Computed values

zinc selenide (ZnSe), +3% uniaxial strain along [110] / PET-OMat-S+D3(BJ) (machine-learned potential) / E_strained − E_unstrained 4.529 meV/atom / axial stress under uniaxial loading (tensile positive) 2.119 GPa
spinel magnesium orthogermanate, +3.6% uniaxial strain along [001], other dimensions held / DFT-PBEsol / E_strained − E_unstrained 10.11 meV/atom / axial stress under uniaxial loading (tensile positive) 9.054 GPa
layered perovskite MgRb2F4, +1% uniaxial strain along [100] / MACE-MPA-0 (machine-learned potential) / E_strained − E_unstrained 0.315 meV/atom / axial stress under uniaxial loading (tensile positive) 0.581 GPa
SnLa3O (Pm-3m), +1.6% biaxial strain in the (001) plane / SevenNet-0 (machine-learned potential) / E_strained − E_unstrained 3.435 meV/atom / half-trace of the in-plane stress tensor (compression negative) 1.326 GPa
Ga2Al3P4As (Imm2), -2.4% biaxial strain in the (010) plane / GFN1-xTB (tight binding) / E_strained − E_unstrained 11.08 meV/atom / half-trace of the in-plane stress tensor (compression negative) -3.445 GPa
ZnCdMg2O4 (P-4m2), -0.5% uniaxial strain along [001] / DFT-r2SCAN / E_strained − E_unstrained 0.048 meV/atom / axial stress under uniaxial loading (tensile positive) -0.236 GPa
Al6P5As (C222), +2.4% uniaxial strain along [010], other dimensions held / DFT-PBEsol / E_strained − E_unstrained 4.525 meV/atom / axial stress under uniaxial loading (tensile positive) 2.934 GPa
Hg2Cd3S4Se (R3m), +1% biaxial strain in the (0001) plane / DFT (LDA) / E_strained − E_unstrained 1.503 meV/atom / half-trace of the in-plane stress tensor (compression negative) 0.951 GPa
Cu2ZnI4 (I-42m), +2% uniaxial strain along [100] / DFT-PBEsol / E_strained − E_unstrained 0.796 meV/atom / axial stress under uniaxial loading (tensile positive) 0.433 GPa
HfZrNiS4 (Cm), -1% biaxial strain in the (001) plane / PET-OMat-S+D3(BJ) (machine-learned potential) / E_strained − E_unstrained 2.028 meV/atom / half-trace of the in-plane stress tensor (compression negative) -1.791 GPa
NiMn2Cr (P4/mmm), +0.75% uniaxial strain along [100] / PET-OMat-S (machine-learned potential) / E_strained − E_unstrained 0.062 meV/atom / axial stress under uniaxial loading (tensile positive) 0.209 GPa
LiSnAs (R-3m), -3% biaxial strain in the (10-10) plane, other dimensions held / SOGGA / E_strained − E_unstrained 14.51 meV/atom / half-trace of the in-plane stress tensor (compression negative) -3.772 GPa
3R-molybdenum disulphide, -1% uniaxial strain along [1-100] / LDA+SOC / E_strained − E_unstrained 1.210 meV/atom / axial stress under uniaxial loading (tensile positive) -2.302 GPa
silicon carbide (SiC) (P3m1), +1.5% uniaxial strain along [11-20] / AM05 / E_strained − E_unstrained 3.247 meV/atom / axial stress under uniaxial loading (tensile positive) 6.718 GPa
CoWZrSi2 (I-4m2), +3% biaxial strain in the (110) plane / SevenNet-l3i5 (machine-learned potential) / E_strained − E_unstrained 23.84 meV/atom / half-trace of the in-plane stress tensor (compression negative) 8.045 GPa
WTa4 (R-3m), -4.5% uniaxial strain along [11-20] / EAM (force field) / E_strained − E_unstrained 25.12 meV/atom / axial stress under uniaxial loading (tensile positive) -9.780 GPa
rhombohedral potassium niobate (R3m), +2.4% biaxial strain in the (11-20) plane / MS0 / E_strained − E_unstrained 9.024 meV/atom / half-trace of the in-plane stress tensor (compression negative) 4.628 GPa
GaCo2Sc3 (P4/mmm), -3.6% uniaxial strain along [001], other dimensions held / DFT-PBEsol (remark: doubtful) / E_strained − E_unstrained 10.27 meV/atom
RuAl2 (Fddd), -0.75% uniaxial strain along [010] / DFT-r2SCAN / E_strained − E_unstrained 0.784 meV/atom / axial stress under uniaxial loading (tensile positive) -2.465 GPa
2H-germanium, +1.5% shear strain between [0001] and [11-20] / rSCAN / E_strained − E_unstrained 0.713 meV/atom / σ_shear 0.661 GPa
ScGaAlN3 (P3m1), +1% uniaxial strain along [1-100] / PET-OMat-S (machine-learned potential) / E_strained − E_unstrained 1.027 meV/atom / axial stress under uniaxial loading (tensile positive) 3.215 GPa
ordered Cd0.6Hg0.4Se (R3m), +1% biaxial strain in the (10-10) plane, other dimensions held / PET-OMat-S (machine-learned potential) / E_strained − E_unstrained 1.821 meV/atom / half-trace of the in-plane stress tensor (compression negative) 0.935 GPa
rutile SnO2 (P42/mnm), +3.6% biaxial strain in the (110) plane / DFT-r2SCAN / E_strained − E_unstrained 48.11 meV/atom / half-trace of the in-plane stress tensor (compression negative) 16.38 GPa
CuMgKS2 (P2/c), +3% shear strain between [001] and [010] / DFT-r2SCAN / E_strained − E_unstrained 1.101 meV/atom / σ_shear 0.498 GPa
CuGePS (R3m), +3.38% shear strain between [1-100] and [11-20] / HISS / E_strained − E_unstrained 3.622 meV/atom / σ_shear 1.842 GPa
InLaTe2 (R3m), +2% uniaxial strain along [11-20] / DFT-PBEsol / E_strained − E_unstrained 1.175 meV/atom / axial stress under uniaxial loading (tensile positive) 0.519 GPa
LiRhF4 (Cmmm), +2.4% uniaxial strain along [010], other dimensions held / Hartree-Fock+SOC / E_strained − E_unstrained 0.663 meV/atom / axial stress under uniaxial loading (tensile positive) 0.708 GPa
orthorhombic nickel germanide, -3% biaxial strain in the (001) plane / DFT-HSE06 (remark: doubtful) / E_strained − E_unstrained 21.90 meV/atom
SbS2 (C2/m), +1% biaxial strain in the (001) plane / rVV10 / E_strained − E_unstrained 1.194 meV/atom / half-trace of the in-plane stress tensor (compression negative) 0.767 GPa
MgZnO2 (R3m), +1.2% biaxial strain in the (10-10) plane / DFT-r2SCAN / E_strained − E_unstrained 2.068 meV/atom / half-trace of the in-plane stress tensor (compression negative) 2.414 GPa
SnPbTe2 (R3m), +1.2% uniaxial strain along [1-100] / DFT-PBEsol / E_strained − E_unstrained 0.567 meV/atom / axial stress under uniaxial loading (tensile positive) 0.461 GPa
BiCaAsO6 (P312), -1% biaxial strain in the (11-20) plane / DFT-r2SCAN / E_strained − E_unstrained 1.420 meV/atom / half-trace of the in-plane stress tensor (compression negative) -1.755 GPa